Simulation summary

amorphous phase of In-Ga-Zn-O with 2:3:1 cation stoichiometry, O atom (neighbours Ga at 1.81 Å (which has 3 O), Ga at 1.88 Å (4 O), Ga at 2.07 Å (4 O); 1.85 Å from the defect) at an O vacancy holding one H (charge 0; as H on metal; the missing O was bonded to 1 In and 2 Ga; nearest metals Ga at 1.7 Å, In at 2.2 Å, Ga at 2.4 Å, Ga at 3.4 Å and Ga at 3.8 Å) by LAK on r2SCAN geometries (remark: not checked against measurements; a learned potential made the glass; this form is never the stable one in HSE06) -> isotropic ¹⁷O hyperfine coupling -62.1 MHz, principal ¹⁷O hyperfine value (smallest in size) -48.9 MHz, principal ¹⁷O hyperfine value (middle in size) -49.6 MHz, principal ¹⁷O hyperfine value (largest in size) -87.9 MHz
the reaction HCOOH* → CHOH* + O* on Mo(321) precovered with 3.0 (CH3)3CN per nm², 1.67 nm² cell by rev-vdW-DF2 (remark: this method missed its lab check on clean surfaces' barriers; the layer has a lower arrangement that the search missed; counts from the reactant's rearranged layer; the search may have missed a lower arrangement of the layer; the clean surface's cell may differ in width) -> energy of the transition state less that on the clean surface, both relative to the gas 0.28 eV
amorphous phase of In-Ga-Zn-O with 2:1:2 cation stoichiometry, O atom (bonded to 1 Ga and 3 Zn; 3.14 Å from the defect) at an O vacancy holding one H (charge +1; as H on metal; the missing O was bonded to 1 Ga and 3 Zn; nearest metals Zn at 2.0 Å, Zn at 2.2 Å, Ga at 2.3 Å, Zn at 2.7 Å and Zn at 3.3 Å) by HSE06 on r2SCAN geometries (remark: such values missed their lab check; a learned potential made the glass; the sign means little, as η is near 1) -> quadrupole coupling C_Q of ¹⁷O -3.08 MHz
antipolar o-HfO$_2$ (Pbca) with 6.25% Ba cation substitution compensated by 3.12% vacancies on the O sublattice, epitaxially strained to the (001) plane of the polar phase at -2% biaxial strain, in its own lowest-energy orientation, single Hf$_{30}$Ba$_2$O$_{62}$ SQS by DFT-r2SCAN (remark: not checked against measurements) -> shortest edge of the pseudocubic cell 4.929 Å, middle edge of the pseudocubic cell 5.189 Å, longest edge of the pseudocubic cell 5.289 Å
aqueous equilibrium [Ge(H3SiO4)2(OH)2] + 2 H2O ⇌ [Ge(H3SiO4)2(OH)3(H2O)]⁻ + H⁺, ligand, in any protonation state: silicate by r2SCAN-D4/SMD//B3LYP-D4 with 12 explicit outer waters (remark: the same calculation in ωB97M-V/SMD missed its lab check; the method's mean absolute error on like measurements is 2.6 log units) -> pKa at 25 °C 3.5
hexagonal La2O3 [P-3m1], vanadium (V, which isn't a vacancy) on La's site, charge +1, spin 1/2, about Cs symmetry, nucleus: O with 1 V at 1.77 Å and 3 La at 2.61 to 2.72 Å, 1.77 Å from the atom with the most spin, mean of 2 alike by DFT-HSE06 -> net p spin on the atom (in its PAW sphere) -0.023 electrons
SiO2 on the polar faces of 4H-SiC, C atom (bonded to 1 H at 1.09 Å and 3 Si at 1.86 to 1.87 Å; bonded to the added H; 3.9 Å into the 4H-SiC from the interface at the Si face (0001) of 4H-SiC) at a Si vacancy with added 2 H (charge 0; 3.0 Å into the 4H-SiC from the interface at the Si face (0001) of 4H-SiC) in a stack by HSE06 ΔSCF (remark: atoms' shifts narrowly missed their lab check; one small model of the interface) -> core-level C 1s binding-energy shift (relative to the mean line inside the 4H-SiC without the defect) -0.03 eV
alpha-cristobalite SiO$_2$ (101) surface carrying 4.9 × 10¹⁴ single silanols/cm², loss peak (mostly the antisymmetric Si-O stretch of O bonded to two Si) in the infrared difference spectrum (after less before, reacting groups only, field normal to the surface, 20 cm-1 line width) of the step O-SiMe3* + AlMe3 → O-AlMe2* + SiMe4 (earlier: SiMe3(NMe2) binds at O-H and loses NMe2 as HNMe2), A$_{cell}$ = 1.6 nm² by r2SCAN+rVV10 (remark: not checked against measurements; the product may have lower forms) -> infrared intensity lost (per cell, as that of one line of the same height) 200 km/mol
amorphous In-Zn-O with In:Zn = 1:3, O atom (neighbours Zn at 1.99 Å (which has 4 O), Zn at 2.00 Å (4 O), Zn at 2.06 Å (4 O), In at 2.20 Å (4 O); 2.74 Å from the defect) at an O vacancy (charge +2; the missing O was bonded to 1 In and 3 Zn; nearest metals Zn at 2.3 Å, Zn at 2.3 Å, Zn at 2.5 Å, In at 2.5 Å and Zn at 3.1 Å), spectral broadening 1 eV, measured ZnO peak used as the energy calibration standard by r2SCAN with half a core hole (remark: not checked against measurements; a learned potential made the glass; includes a lasting rearrangement of the glass) -> peak cross-section of the O K-edge absorption (1st of 3 peaks) 1.09 Mb, peak cross-section of the O K-edge absorption (2nd of 3 peaks) 0.88 Mb, peak cross-section of the O K-edge absorption (3rd of 3 peaks) 0.71 Mb
monoclinic As$_2$Se$_3$ [P2$_1$/c], nickel interstitial defect (Ni$_\text{i}$) by DFT-HSE06 (remark: a lower state may be missing; a further charge may be stable; this method missed its lab check) -> highest stable charge 2 e
a single Cu adatom on Al(111) under 1.5% of biaxial compression by transition-state theory on RPBE with r2SCAN+rVV10's prefactor (remark: not checked against measurements; only a scale, as the barrier is under 3 kT) -> rate per path of hopping in the easiest direction (25 °C) 4.5e+11 s⁻¹, rate per path of hopping in the easiest direction (100 °C) 6.2e+11 s⁻¹, rate per path of hopping in the easiest direction (250 °C) 9e+11 s⁻¹, rate per path of hopping in the easiest direction (400 °C) 1.1e+12 s⁻¹
extra O atom at an interstitial site near the amorphous Al$_2$O$_3$/amorphous InGaZnO$_4$ interface, 4.4 Å inside a-InGaZnO$_4$ from interface 1, coordinated by 2 O (q = +2) or by 2 Ga and 1 Zn (q = -2), E$_F$ = E$_V$ of a-InGaZnO$_4$, O$_2$ molecule reference by DFT-HSE06 (remark: one site in one model; includes a wider rearrangement of the stack; the defect moves or rebonds away from this site; not converged with the cell's size; not checked against measurements) -> formation energy (charge -2) 4.11 eV
6-fold site of α-AlF$_3$(01-12), reaction Al* + 3 F* + pyridine(g) → Al vacancy + AlF3(py)(g) (py = pyridine) at a top Al atom (originally bonded to 6 F), A = 1.92 nm² per surface cell by ωB97M-V//r2SCAN+rVV10 (remark: not checked against measurements) -> overall reaction energy per atom removed 3.59 eV
reaction Sc(MeCp)3* → Sc(MeCp)2* + (MeCp)* on Al/Sc-terminated Al3Sc(111) precovered with 6.9 H per nm², lateral cell area: 2.03 nm² by harmonic transition-state theory on r2SCAN+rVV10//rev-vdW-DF2 (remark: the same calculation in rev-vdW-DF2 missed its lab check on clean surfaces' barriers; the barrier may be too high, as the path starts above the reactants' lowest state; the surface itself rearranges; the search may have missed a lower arrangement of the layer; any barrier to entering the layer is left out; no saddle was found on the path; may be too fast, as any rise to the separated fragments isn't counted) -> log10 of the reaction probability per collision from the gas (300 °C, if the layer doesn't block it) -1.4
(2×1)-reconstructed Si$_{0.5}$Ge$_{0.5}$(100) with each dimer atom capped by a single H, C atom (bonded to 2 H, and to Si and Ge of the surface) of intact adsorbed CH2, coverage = 0.82/nm2 by r2SCAN ΔSCF on r2SCAN+rVV10 geometries (remark: not checked against measurements; one random arrangement of the alloy; partly dissociated, with a bond stretched by over 18%; at best metastable, as a reacted form is lower; a bond of the surface opens) -> initial-state part of the C 1s shift (relative to C bonded to 4 H in gaseous CH4) 1.08 eV, final-state (screening) part of the C 1s shift (relative to C bonded to 4 H in gaseous CH4) -3.56 eV
α-GaN, cadmium-silicon pair (Cd$_\text{Ga}$–Si$_\text{Ga}$), charge 0, C1 symmetry, local vibrational mode: the 6th highest of 10 found about its light atoms, mostly of atoms other than the defect's Si, in a phonon gap by DFT-r2SCAN (remark: the defect has a further local mode, which wasn't calculated) -> share of the mode's kinetic energy (on a nearby N, the 4th highest in share of 4 such) 0.06
hydrogen interfacial diffusion at the coincidence-lattice interface of Mo(110) against Ti(0001), 15:14 coincidence cell, rotation angle 0.4°, Ti strained by 1.4% and -0.6% by DFT-PBEsol (remark: the same calculation in r2SCAN missed its lab check; an idealized interface; a lower structure of the clean boundary exists) -> energy of the substitutional H above the most stable state of H there 2.53 eV
loss of one H atom from adsorbed CH$_2$CCHCCH to the surface, forming CH$_2$CCHCC* and H*, on Al-terminated NiAl(100) by r2SCAN+rVV10//rev-vdW-DF2 (remark: not checked against measurements) -> reaction energy (each species adsorbed separately) 0.37 eV
amorphous HfO2 on monolayer MoS2, Hf atom (bonded to 6 O at 2.07 to 2.21 Å; 2.1 Å from the defect's centre; 5.3 Å into the amorphous HfO2 from the interface) at an O vacancy (charge 0; 5.1 Å into the amorphous HfO2 from the interface) in a stack by HSE06 on HSE06+D3(BJ) geometries (remark: one small model of the interface) -> intrinsic-atomic-orbital (IAO) charge of Hf (ground state) 1.24 e
hydroxylated monoclinic HfO2(-111), with 2.3 terminal OH, 2.3 bridging OH and 2.3 H2O per nm², C atom (in C6H19HfN3; bonded to 3 H and N; C-N 1.46 Å; one of 4 alike) of reacted Hf(NMe2)4 (split into C6H19HfN3 (with H from the slab, on Hf and O) and C2H7N (with H from the slab, with no bond to the surface)), coverage 0.76 per nm² by PBEsol ΔSCF on r2SCAN+rVV10 geometries (remark: not checked against measurements; other products may be lower) -> core-level C 1s binding-energy shift (relative to C bonded to 3 H and N in gaseous Hf(NMe2)4, a mean over 8 such atoms) -1.04 eV
bare TiN(100), surface N atom (bonded to 5 Ti, and to Si of the adsorbate; level with the adsorbate-free surface's top heavy atom) beside intact adsorbed SiH3(NMe2), coverage 0.86 per nm² by r2SCAN+rVV10 -> shortest bond length N-Ti 2.13 Å, longest bond length N-Ti 2.25 Å, bond length N-Si (to the adsorbate) 1.75 Å
alpha-Al2O3 [R-3c], interstitial Mo, net spin 2 μB at charge +4 and 3 μB at charge +3 by DFT-HSE06 (remark: the same atoms are lower as another defect; an unsure charge correction; such energies were too low in their lab check) -> vertical emission energy if radiative (electron capture at charge +4) 5.50 eV, vertical photoionization energy (electron release from charge +3) 7.78 eV, vertical emission energy if radiative (hole capture at charge +3) 0.33 eV, vertical photoionization energy (hole release from charge +4) 2.61 eV
dimerized Ge(100)-(2×1) slab with one Ge–SH and one Ge–H bond per dimer (all Ge–SH on the same side of the row), band of the bend of GeH bonded to three Ge (8 modes per cell) at the reacting site after the step S-H* + HfCl4 → S-HfCl3* + HCl, A$_{cell}$ = 1.3 nm² by DFT-PBEsol (remark: not checked against measurements; the product may have lower forms) -> infrared intensity (per cell, field normal to the surface) 1.1 km/mol
monoclinic ZrO2 [P21/c], La on Zr's site next to Ta on Zr's site, charge -1, spin 1/2, about C1 symmetry, nucleus: O with 1 Ta at 2.04 Å and 2 Zr at 2.10 to 2.15 Å, 2.04 Å from the atom with the most spin by r2SCAN on HSE06 geometries -> quadrupole coupling eQVzz/h of ¹⁷O -1.60 MHz, net spin on the atom (in its Voronoi cell) 0.029 electrons
4H-SiC, carbon-carbon pair (C$_\text{Si}$–C$_\text{i}$), 4H polytype, charge -1, spin 1/2, on the quasi-cubic site of Si, about Cs symmetry, nucleus: C with 1 C at 1.54 Å and 3 Si at 1.88 to 1.99 Å, 1.54 Å from the atom with the most spin by DFT-HSE06 -> isotropic ¹³C hyperfine coupling a -20.6 MHz, axial ¹³C hyperfine coupling b (A∥ = a + 2b) 2.23 MHz, net spin on the atom (in its Voronoi cell) 0.021 electrons, net s spin on the atom (in its PAW sphere) -0.003 electrons, net p spin on the atom (in its PAW sphere) -0.006 electrons
gas-phase reaction Rh(Me-amd)(C2H4)2 → Rh(Me-amd)(C2H4) + C2H4, Me-amd: N,N'-dimethylacetamidinato by ωB97M-V//PBE0-D3(BJ) (remark: not checked against measurements) -> Gibbs energy of reaction at 700 K and 1 bar 27 kJ/mol
aqueous cleavage of the Si-N bond of Si(SiH3)2(NH2)-NHSiH3 (a cluster model of silicon-rich nitride) by water (helped by H3PO4), plus 3 explicit H2O, etchant conc. 1 M, proceeding associatively by ωB97M-V/SMD//B3LYP-D4 (remark: this method missed its lab check) -> Gibbs energy of the reactant complex relative to the separated reactants (25 °C) 1.2 kJ/mol, Gibbs energy of the first intermediate relative to the separated reactants (adduct, 25 °C) -9.5 kJ/mol, Gibbs energy of the second transition state relative to the separated reactants (H transfer, 25 °C) 4.7 kJ/mol, Gibbs energy of the second intermediate relative to the separated reactants (adduct, 25 °C) -26.4 kJ/mol, Gibbs energy of the third transition state relative to the separated reactants (Si-O forms, 25 °C) 9.4 kJ/mol, Gibbs energy of the third intermediate relative to the separated reactants (adduct, 25 °C) 4.1 kJ/mol
N on O's site with added H near the interface of amorphous Al2O3 on β-Ga2O3(-201), at a depth of 3.3 Å inside the β-Ga$_2$O$_3$, measured from interface 1 by HISS (remark: one site in one model; the passivant doesn't stay bonded at the defect; not checked against measurements) -> binding energy (positive if bound) relative to a free H atom (charge +3 before and after) 4.07 eV, binding energy (positive if bound) relative to a free H atom (charge +1 before and after) 4.31 eV
reduced-density amorphous InGaZnO$_4$ (ρ = 5.24 g cm⁻³), O atom (neighbours Ga at 1.82 Å (which has 4 O), Ga at 1.91 Å (4 O), Ga at 1.92 Å (4 O); 1.84 Å from the defect) at an O vacancy (charge +2; the missing O was bonded to 1 In and 2 Ga; nearest metals Ga at 1.9 Å, Ga at 2.2 Å, In at 2.7 Å, Ga at 3.2 Å and Zn at 3.5 Å), spectral broadening 1 eV, measured ZnO peak used as the energy calibration standard by r2SCAN with half a core hole (remark: not checked against measurements; a learned potential made the glass) -> peak cross-section of the O K-edge absorption (1st of 3 peaks) 0.85 Mb, peak cross-section of the O K-edge absorption (2nd of 3 peaks) 1.14 Mb, peak cross-section of the O K-edge absorption (3rd of 3 peaks) 0.78 Mb
the gas-phase protolysis Ru(dmpd)2 + HI → Ru(dmpd)I + Hdmpd, Hdmpd: 2,4-dimethyl-1,3-pentadiene, dmpd: 2,4-dimethylpentadienyl by ωB97X-D3(BJ) -> transition-state entropy at 298 K and 1 bar (relative to the separated reactants, singlet path, step 2 of 2) -143.5 J/(mol K), zero-point contribution to the transition-state enthalpy (relative to the separated reactants, singlet path, step 2 of 2) 16.0 kJ/mol
otherwise clean GaP(001)-2×4, mixed-dimer model, reaction C2H5* + H* → C2H6(g) (recombinative desorption) at the two atoms of one dimer (Ga-C2H5 and P-H), lateral cell size 2.36 nm² by HSE06-D3(BJ)//r2SCAN+rVV10 (remark: not checked against measurements; the surface rearranged as it relaxed) -> reaction energy (to the separated products) 0.22 eV, reaction energy (to the adsorbed products, before desorption) -0.02 eV, desorption energy of the gaseous product 0.24 eV
gas-phase ligand exchange Pt(CH3)3Cp + SiH3N(CH3)2 → Pt(N(CH3)2)(CH3)2Cp + SiH3CH3 by PBE0-D3(BJ)//ωB97X-D3(BJ) (remark: not checked against measurements) -> reaction enthalpy at 298 K 69.1 kJ/mol